GGA-PBEsol run on Mg3Zn2Sn (P4/mmm) finished: lowest zone-center optical phonon frequency (negative if imaginary) = 47.10 cm⁻¹